r2SCAN gives RbK2CoH6 (Fm-3m) an average QTAIM atomic volume of Rb of 25.7 Å3, an average QTAIM atomic volume of K of 21.4 Å3, an average QTAIM atomic volume of Co of 12.2 Å3 and an average QTAIM atomic volume of H of 10.4 Å3. r2SCAN predicts that cubic Ba₂GaNbO₆ (Fm3̄m) has an average QTAIM atomic volume of Ba of 20.6 Å3, an average QTAIM atomic volume of Ga of 7.2 Å3, an average QTAIM atomic volume of Nb of 8.8 Å3 and an average QTAIM atomic volume of O of 12.3 Å3. r2SCAN predicts that orthorhombic GeMnPt₂ (Cmcm) has an average QTAIM atomic volume of Pt of 19.5 Å3, an average QTAIM atomic volume of Mn of 11.0 Å3 and an average QTAIM atomic volume of Ge of 12.6 Å3. r2SCAN gives RhPtB (Fdd2) an average QTAIM atomic volume of Rh of 13.8 Å3, an average QTAIM atomic volume of Pt of 16.5 Å3 and an average QTAIM atomic volume of B of 6.3 Å3. r2SCAN predicts that tetragonal CrMo₂Rh₉ (P4/mmm) has an average QTAIM atomic volume of Mo of 12.4 Å3, an average QTAIM atomic volume of Cr of 10.0 Å3 and an average QTAIM atomic volume of Rh of 14.7 Å3. r2SCAN predicts that RbKC2 (Pnma) has an average QTAIM atomic volume of Rb of 30.7 Å3, an average QTAIM atomic volume of K of 22.1 Å3 and an average QTAIM atomic volume of C of 24.2 Å3. r2SCAN+U+rVV10 predicts that orthorhombic Cl₃CrTl (Pnma) has an average QTAIM atomic volume of Tl of 28.3 Å3, an average QTAIM atomic volume of Cr of 11.5 Å3 and an average QTAIM atomic volume of Cl of 27.3 Å3. r2SCAN predicts that hexagonal IrMg₃Sn₃ (P6₃/mmc) has an average QTAIM atomic volume of Mg of 6.6 Å3, an average QTAIM atomic volume of Ir of 39.3 Å3 and an average QTAIM atomic volume of Sn of 30.1 Å3. r2SCAN+rVV10 gives orthorhombic Bi₄SnSr₃ (Pmn2₁) an average QTAIM atomic volume of Sr of 21.1 Å3, an average QTAIM atomic volume of Sn of 35.8 Å3 and an average QTAIM atomic volume of Bi of 42.1 Å3. r2SCAN gives monoclinic BaO₈P₂Si (C2/m) an average QTAIM atomic volume of Ba of 24.4 Å3, an average QTAIM atomic volume of Si of 2.4 Å3, an average QTAIM atomic volume of P of 2.7 Å3 and an average QTAIM atomic volume of O of 14.5 Å3. r2SCAN+rVV10 predicts that PtGeS3 (C2/m) has an average QTAIM atomic volume of Pt of 20.7 Å3, an average QTAIM atomic volume of Ge of 12.8 Å3 and an average QTAIM atomic volume of S of 24.8 Å3. r2SCAN predicts that tetragonal InMg₂Sn₃ (P4/mmm) has an average QTAIM atomic volume of Mg of 7.9 Å3, an average QTAIM atomic volume of In of 26.4 Å3 and an average QTAIM atomic volume of Sn of 35.7 Å3. r2SCAN predicts that orthorhombic Bi₂CuPd₅ (Pmma) has an average QTAIM atomic volume of Pd of 17.0 Å3, an average QTAIM atomic volume of Cu of 12.9 Å3 and an average QTAIM atomic volume of Bi of 19.4 Å3. r2SCAN+U+rVV10 predicts that monoclinic Br₄CsOW (C2) has an average QTAIM atomic volume of Cs of 35.7 Å3, an average QTAIM atomic volume of W of 12.5 Å3, an average QTAIM atomic volume of O of 14.2 Å3 and an average QTAIM atomic volume of Br of 35.4 Å3. r2SCAN gives orthorhombic B₄ScTa (Immm) an average QTAIM atomic volume of Sc of 8.7 Å3, an average QTAIM atomic volume of Ta of 12.2 Å3 and an average QTAIM atomic volume of B of 8.8 Å3. r2SCAN+U predicts that monoclinic Co₃(PO₄)₂·H₂O (P2₁/c) has an average QTAIM atomic volume of Co of 10.8 Å3, an average QTAIM atomic volume of H of 1.6 Å3, an average QTAIM atomic volume of P of 2.8 Å3 and an average QTAIM atomic volume of O of 15.2 Å3. r2SCAN predicts that LuAuGe (P63mc) has an average QTAIM atomic volume of Lu of 14.7 Å3, an average QTAIM atomic volume of Au of 25.1 Å3 and an average QTAIM atomic volume of Ge of 20.1 Å3. r2SCAN gives monoclinic In₁₀Pb₆S₂₁ (C2/m) an average QTAIM atomic volume of Pb of 23.7 Å3, an average QTAIM atomic volume of In of 15.4 Å3 and an average QTAIM atomic volume of S of 26.3 Å3. r2SCAN+rVV10 predicts that orthorhombic CaSn₄Te₅ (Immm) has an average QTAIM atomic volume of Ca of 15.0 Å3, an average QTAIM atomic volume of Sn of 25.8 Å3 and an average QTAIM atomic volume of Te of 40.3 Å3. r2SCAN+rVV10 gives rhombohedral Br₂CSc₂ (R3̄m) an average QTAIM atomic volume of Sc of 9.9 Å3, an average QTAIM atomic volume of C of 18.9 Å3 and an average QTAIM atomic volume of Br of 30.3 Å3. r2SCAN predicts that monoclinic P₃Pd₂Zr₂ (C2/m) has an average QTAIM atomic volume of Zr of 13.6 Å3, an average QTAIM atomic volume of Pd of 17.0 Å3 and an average QTAIM atomic volume of P of 18.8 Å3. r2SCAN predicts that tetragonal BaGaPt₂Si (P4/nmm) has an average QTAIM atomic volume of Ba of 22.9 Å3, an average QTAIM atomic volume of Pt of 24.6 Å3, an average QTAIM atomic volume of Ga of 15.4 Å3 and an average QTAIM atomic volume of Si of 13.8 Å3. r2SCAN+U predicts that trigonal Cl₆InNaNp (P3̄1c) has an average QTAIM atomic volume of Na of 9.4 Å3, an average QTAIM atomic volume of In of 32.4 Å3, an average QTAIM atomic volume of Np of 18.5 Å3 and an average QTAIM atomic volume of Cl of 36.3 Å3. r2SCAN predicts that cubic AlNiPdRh (F4̄3m) has an average QTAIM atomic volume of Ni of 10.7 Å3, an average QTAIM atomic volume of Rh of 18.5 Å3, an average QTAIM atomic volume of Pd of 17.6 Å3 and an average QTAIM atomic volume of Al of 5.7 Å3.